When CoCrTi2 in P4/mmm, tetragonal is calculated with DFT-r2SCAN, the avg. Bader vol. (Ti) is 10.4 Å3, the avg. Bader vol. (Cr) is 16.1 Å3 and the avg. Bader vol. (Co) is 17.7 Å3.